formula	system	theory	remark	energy of adsorption of the unreacted species (exothermic taken as negative) [eV]
α-cristobalite SiO$_{2}$(101) slab with 4.9 single Si–OH groups per square nanometer of surface	reaction O-InMe2* + MeNH2 → O-InMe(NHMe)* + CH4 (co-reactant's ligand exchange; following O-H* + InMe3 → O-InMe2* + CH4; the grafted In is bonded to one O and one OH of the surface), 1.63 nm² cell	r2SCAN+rVV10	not checked against measurements; includes a rearrangement of the surface	-1.05